First-principles data

With r2SCAN meta-GGA, we obtain for hexagonal NaNbB4 (P6/mmm) a magnetic moment of 0.00 μB per atom.
With DFT (PBE), we obtain for tetragonal CaTc2Si2C (P4/mmm) a magnetic moment of 0.00 μB per atom.
With r2SCAN+rVV10, we obtain for BaHgSn (P63/mmc) a magnetic moment of 0.00 μB per atom.
With HSE06 hybrid DFT, we obtain for rhombohedral BaHfP2 (R-3m) a magnetic moment of 0.00 μB per atom.
Calculations on cubic Sc3AlBr3 (Pm-3m) with DFT (PBEsol) yield a magnetic moment of 0.00 μB per atom.
Calculations on orthorhombic SrAu (Cmcm) with r2SCAN meta-GGA yield a magnetic moment of 0.00 μB per atom.
Calculations on rhombohedral Ag3O2 (R-3m) with r2SCAN meta-GGA (remark: the magnetic order is undecided) yield a magnetic moment of 0.13 μB per atom.
With r2SCAN meta-GGA, we obtain for Li2NbO3 (C2/m) a magnetic moment of 0.00 μB per atom.
Calculations on hexagonal Ba3SrNb2O9 (P63/mmc) with r2SCAN+rVV10 yield a magnetic moment of 0.00 μB per atom.
With r2SCAN meta-GGA, we obtain for cubic Cs2KBi (F-43m) a magnetic moment of 0.00 μB per atom.
With r2SCAN meta-GGA, we obtain for Li2NiAl (F-43m) a magnetic moment of 0.00 μB per atom.
With r2SCAN+rVV10, we obtain for RbCl5 (P63/mmc) a magnetic moment of 0.00 μB per atom.